We ran r2SCAN meta-GGA on La5BaSb6 (space group C2/m) and found that its G is 23 GPa and its tensile modulus is 60 GPa.